Simulation summary

Compound, Space group, Case, Theory, Remark, Result
IrCo7Ni2, C2/m, "(110) surface, 9.8 Å film", PBEsol, -, density of electronic states g(E) within roughly 0.2 eV on either side of the Fermi level 1.276 states/eV per atom; spin polarisation near the Fermi level -62.32 %; maximum local spin moment 1.932 μ_B
Co2PtNi2, -, "(10-11) surface slab, with a thickness of about 9 Å, orientation given in the ordered crystal's own axes", r²SCAN, -, density of electronic states g(E) within roughly 0.2 eV on either side of the Fermi level 0.930 states/eV per atom; spin polarisation near the Fermi level -65.91 %; maximum local spin moment 2.113 μ_B
SrPdAuSi2, I-4m2, "(100) surface, 6.5 Å film", HISS, -, density of electronic states g(E) within roughly 0.2 eV on either side of the Fermi level 0.453 states/eV per atom
Sn3P4, R-3m, "(11-20) surface, 6.1 Å film", r²SCAN, -, density of electronic states g(E) within roughly 0.2 eV on either side of the Fermi level 0.364 states/eV per atom
(110) ZrRuSb surface, No. 216, 6.6 Å thick film, LDA, -, density of electronic states g(E) within roughly 0.2 eV on either side of the Fermi level 1.191 states/eV per atom
ScPd4Au5, P-1, "(001) surface, 18.2 Å film", r²SCAN+SOC, -, density of electronic states g(E) within roughly 0.2 eV on either side of the Fermi level 0.327 states/eV per atom
(11-20) SrZrPI surface, No. 160, 6.0 Å thick film, r²SCAN, -, density of electronic states g(E) within roughly 0.2 eV on either side of the Fermi level 0.620 states/eV per atom
(100) BaLaAu4 surface, No. 119, 6.3 Å thick film, r²SCAN+SOC, doubtful, density of electronic states g(E) within roughly 0.2 eV on either side of the Fermi level 0.506 states/eV per atom
(10-10) Mg2Ir3Sb surface, No. 164, 3.8 Å thick film, HSE06, -, density of electronic states g(E) within roughly 0.2 eV on either side of the Fermi level 0.574 states/eV per atom
YSc2N, R-3m, "(11-20) surface, 8.1 Å film", LDA, -, density of electronic states g(E) within roughly 0.2 eV on either side of the Fermi level 1.086 states/eV per atom
Ba2PdSn6, P-3m1, "(10-10) surface, 17.8 Å film", r²SCAN, -, density of electronic states g(E) within roughly 0.2 eV on either side of the Fermi level 0.325 states/eV per atom
(11-20) Ir2Rh7 surface, No. 162, 9.3 Å thick film, LDA, -, density of electronic states g(E) within roughly 0.2 eV on either side of the Fermi level 1.360 states/eV per atom